formula & system & functional & remark & segregation energy from a substitutional site in bulk NiSi (negative if bound) (most stable site) [eV] \\
\hline
Sb substitution for Si at the (101) TB in MnP-type NiSi & one solute atom per 1.01 nm² & DFT (PBEsol) & not checked against measurements & -0.73 \\